First-principles data

Formula & Case & Method & Remark & Work function of the bare surface [eV] \\
\hline
bare Mo(110) & ordered monolayer of the carboxylic acid C7H6O2 (R-COOH → RCOO* + ½ H2, R = phenyl), 4.77 molecules per nm², 2 per cell & rev-vdW-DF2 & not checked against measurements & 4.84 \\
unmodified copper (111) & ordered monolayer of the alkyne C10H18 (R-C≡CH → RCC* + ½ H2, R = octyl), surface density 3.64 molecules per nm², 1 in each cell & optB88-vdW on rev-vdW-DF2 geometries & not checked against measurements; noisy by about 0.05 eV & 5.08 \\
unmodified cobalt (0001) & ordered monolayer of the thiol C11H24OS (R-SH → RS* + ½ H2, R = 11-hydroxyundecyl), surface density 4.76 molecules per nm², 1 in each cell & optB88-vdW on rev-vdW-DF2 geometries & not checked against measurements; noisy by about 0.05 eV & 5.24 \\
unmodified iridium (111) & ordered monolayer of the thiol C8H18S (R-SH → RS* + ½ H2, R = octyl), surface density 5.24 molecules per nm², 1 in each cell & optB88-vdW on rev-vdW-DF2 geometries & not checked against measurements; noisy by about 0.05 eV & 5.77 \\